First-principles data

Within r²SCAN+U and HSE06, CaMn₂(P₂O₇)₂ in #1 (remark: signs depend on the cell's orientation) is found to have a d11 of -0.3 pC/N, a d12 of 1.1 pC/N, a d13 of 0.2 pC/N, a d14 of 2.2 pC/N, a d15 of 1.6 pC/N and a d16 of -3.2 pC/N.
CaVSi₄O₁₁ in #33 was studied in r²SCAN+U and HSE06 (remark: signs depend on the cell's orientation), where its d15 equals 0.7 pC/N, its d24 equals 2.7 pC/N, its d31 equals 0.1 pC/N, its d32 equals -1.5 pC/N and its d33 equals 2.3 pC/N.
Ag2GeO3 in P212121 was studied in r²SCAN (remark: signs depend on the cell's orientation), where its d14 equals 0.6 pC/N, its d25 equals -5.0 pC/N and its d36 equals 10.1 pC/N.
BaSrAuP in #216 was studied in r²SCAN+rVV10 and r²SCAN (remark: signs depend on the cell's orientation), where its d14 equals -9.3 pC/N.
Ga₇Te₁₀ in #155 was studied in r²SCAN+rVV10 and r²SCAN (remark: signs depend on the cell's orientation), where its d11 equals -0.6 pC/N and its d14 equals 2.3 pC/N.
NiSc₂SnO₆ in #146 was studied in r²SCAN+U and HSE06 (remark: signs depend on the cell's orientation), where its d11 equals 0.8 pC/N, its d14 equals 1.4 pC/N, its d15 equals 3.3 pC/N, its d22 equals 1.2 pC/N, its d31 equals 0.1 pC/N and its d33 equals -1.5 pC/N.
Nb₄VO₁₂ in #1 was studied in r²SCAN+U and HSE06 (remark: signs depend on the cell's orientation), where its d11 equals 0.8 pC/N, its d12 equals 0.7 pC/N, its d13 equals 4.2 pC/N, its d14 equals -6.3 pC/N, its d15 equals -0.7 pC/N and its d16 equals -43.0 pC/N.
cubic GdNiSb was studied in r²SCAN and HSE06 (remark: signs depend on the cell's orientation), where its d14 equals 8.1 pC/N.
TlNbOBr₄ in #5 was studied in r²SCAN+rVV10 and r²SCAN (remark: signs depend on the cell's orientation), where its d14 equals -2.2 pC/N, its d16 equals 2.8 pC/N, its d21 equals -5.1 pC/N, its d22 equals 21.8 pC/N, its d23 equals -5.4 pC/N and its d25 equals -0.7 pC/N.
Lu₂Si₂O₇ in #96 was studied in r²SCAN (remark: signs depend on the cell's orientation), where its d14 equals 1.4 pC/N.
SiSe in #36 was studied in r²SCAN+rVV10 and r²SCAN (remark: signs depend on the cell's orientation), where its d15 equals -5.7 pC/N, its d24 equals 3.8 pC/N, its d31 equals 1.0 pC/N, its d32 equals -7.1 pC/N and its d33 equals -4.4 pC/N.
Sr2La2MgTi3O12 in P1 was studied in r²SCAN (remark: signs depend on the cell's orientation), where its d21 equals 4.5 pC/N, its d22 equals -5.2 pC/N, its d23 equals -1.9 pC/N, its d24 equals 1.4 pC/N, its d25 equals 0.5 pC/N and its d26 equals -38.7 pC/N.